According to PBEsol on HSE06 geometries, C substituting for N neighboring B substituting for Al in wurtzite AlN (P6_3mc) (charge +2, spin 1/2, about Cs symmetry, nucleus: N with 4 Al at 1.86 to 1.93 Å, 3.32 Å from the atom with the most spin, mean of 2 alike) (remark: the sign means little, as η is near 1) has a quadrupole coupling eQVzz/h of ¹⁴N of 0.45 MHz.
According to r²SCAN on HSE06 geometries, a vacancy on the B sublattice neighboring C substituting for B in cubic BN (charge 0, spin 1, about Cs symmetry, nucleus: N with 3 B at 1.51 to 1.52 Å, 2.75 Å from the atom with the most spin, mean of 2 alike) has a quadrupole coupling eQVzz/h of ¹⁴N of 1.35 MHz and a net spin on the atom (in its Voronoi cell) of 0.523 electrons.
At the r²SCAN on HSE06 geometries level, Hg substituting for Ga in alpha-GaN (charge 0, spin 1/2, about Cs symmetry, nucleus: N with 3 Ga at 1.90 to 1.92 Å and 1 Hg at 2.18 Å, 3.59 Å from the atom with the most spin, mean of 2 alike) shows a quadrupole coupling eQVzz/h of ¹⁴N of 0.50 MHz and a net spin on the atom (in its Voronoi cell) of 0.056 electrons.